amorphous ternary oxide containing gallium and zinc in a mole ratio of 1 to 1, Ga atom (bonded to 4 O; 3.65 Å from the defect) at an O vacancy (charge +2; the missing O was bonded to 2 Ga and 2 Zn; nearest metals Ga at 2.2 Å, Zn at 2.4 Å, Zn at 2.5 Å, Ga at 2.6 Å and Ga at 3.2 Å) by LAK on r2SCAN geometries (remark: such values missed their lab check; a learned potential made the glass) => nuclear quadrupole coupling constant C_Q of ⁷¹Ga -12.5 MHz
amorphous ternary oxide containing gallium and zinc in a mole ratio of 2 to 1, Ga atom (with a share of the trapped electrons; neighbours O at 1.88, 1.92 and 2.06 Å; nearest metal Zn at 2.41 Å; 2.23 Å from the defect) at an O vacancy (charge 0; the missing O was bonded to 2 Ga and 2 Zn; nearest metals Zn at 2.1 Å, Ga at 2.2 Å, Ga at 2.2 Å, Zn at 2.3 Å and Ga at 3.5 Å) by r2SCAN (remark: such values missed their lab check; a learned potential made the glass) => nuclear quadrupole coupling constant C_Q of ⁷¹Ga 30.6 MHz, electric field gradient asymmetry parameter 0.82
glassy Ga<sub>2</sub>O<sub>3</sub>, Ga atom (bonded to 4 O at 1.80 to 1.91 Å), pristine structure from quench run 6 by LAK on r2SCAN geometries (remark: such values missed their lab check; a learned potential made the glass) => nuclear quadrupole coupling constant C_Q of ⁷¹Ga -17.9 MHz
amorphous ternary oxide containing indium and gallium in a mole ratio of 1 to 5, Ga atom (bonded to 4 O; 3.91 Å from the defect) (the higher in coupling of 2 such) at an O vacancy (charge +2; the missing O was bonded to 3 Ga; nearest metals Ga at 1.9 Å, Ga at 1.9 Å, Ga at 2.0 Å, Ga at 3.5 Å and Ga at 3.6 Å) by r2SCAN (remark: such values missed their lab check; a learned potential made the glass; the sign means little, as η is near 1) => nuclear quadrupole coupling constant C_Q of ⁷¹Ga -13.8 MHz, electric field gradient asymmetry parameter 0.95
amorphous indium gallium zinc oxide with an atomic ratio of In:Ga:Zn = 2:3:1, Ga atom (bonded to 4 O; 3.37 Å from the defect) at an O vacancy with one H 3.9 Å away (charge -1; as H on metal; the missing O was bonded to 1 In, 2 Ga and 1 Zn; the metals nearest to the vacant site are Zn at 1.5 Å, Ga at 1.8 Å, Ga at 2.1 Å, Zn at 2.6 Å and In at 3.6 Å) by LAK on r2SCAN geometries (remark: such values missed their lab check; a learned potential made the glass; metals trap two of the electrons, and in HSE06 such forms are almost never as stable as charge +1) => nuclear quadrupole coupling constant C_Q of ⁷¹Ga -14.4 MHz
amorphous ternary oxide containing indium and gallium in a mole ratio of 1 to 2, Ga atom (bonded to 4 O; 3.42 Å from the defect) at an O vacancy holding two H (charge 0; as two H on metals; the missing O was bonded to 2 In and 1 Ga; nearest metals Ga at 1.9 Å, Ga at 2.7 Å, In at 2.9 Å, Ga at 3.2 Å and In at 3.3 Å) by r2SCAN (remark: such values missed their lab check; a learned potential made the glass) => nuclear quadrupole coupling constant C_Q of ⁷¹Ga -12.3 MHz, electric field gradient asymmetry parameter 0.37
amorphous indium gallium zinc oxide with an atomic ratio of In:Ga:Zn = 1:4:1, Ga atom (bonded to 5 O at 1.89 to 2.08 Å), pristine structure from quench run 6 by r2SCAN with semicore states (remark: such values missed their lab check; a learned potential made the glass; the sign means little, as η is near 1) => nuclear quadrupole coupling constant C_Q of ⁷¹Ga -11.1 MHz
amorphous ternary oxide containing gallium and zinc in a mole ratio of 5 to 1, Ga atom (bonded to 5 O at 1.85 to 1.99 Å) (the lower in coupling of 2 such), pristine structure from quench run 6 by LAK on r2SCAN geometries (remark: such values missed their lab check; a learned potential made the glass) => nuclear quadrupole coupling constant C_Q of ⁷¹Ga 7.8 MHz
amorphous ternary oxide containing indium and gallium in a mole ratio of 3 to 1, Ga atom (bonded to 4 O; 2.90 Å from the defect) at an O vacancy holding one H (charge +1; as H on metal; the missing O was bonded to 4 In; nearest metals In at 2.2 Å, In at 2.4 Å, In at 2.6 Å, In at 2.7 Å and Ga at 2.9 Å) by r2SCAN (remark: such values missed their lab check; a learned potential made the glass) => nuclear quadrupole coupling constant C_Q of ⁷¹Ga 21.5 MHz, electric field gradient asymmetry parameter 0.28